First-principles data

| crystal | case | functional | remark | thermodynamic transition level ε(+2/+1) relative to the 4H-SiC valence band maximum [eV] | +2/+1 transition level below the CBM of 4H-SiC [eV] | ε(+2/+1) − E_VBM, a-SiO₂ [eV] | depth of the (+2/+1) defect level below the conduction band edge of amorphous SiO₂ [eV] |
|---|---|---|---|---|---|---|---|
| interstitial C near the interface between nitrided SiO₂ and the polar faces of 4H-SiC | 1.8 Å into the amorphous SiO2 from interface 1, the Si face, (0001), of 4H-SiC against nitrided SiO2, bonded to 1 C + 1 H at charge +2, bonded to 1 C + 2 Si at charge -2 | HSE | one site in one model; a metastable level; its rebonding leaves an atom further out short of a bond; the defect moves or rebonds away from this site; not converged with the cell's size; this method missed its lab check | 0.67 | 2.46 | 3.22 | 4.26 |